HgZnSe2 (space group R3m) by Stillinger-Weber (force field) → volume 25.3 Å³ per atom
Co<sub>2</sub>Pt<sub>4</sub>AuCu (space group #99), +3% biaxial strain in the (110) plane by PBEsol → volume 14.1 Å³ per atom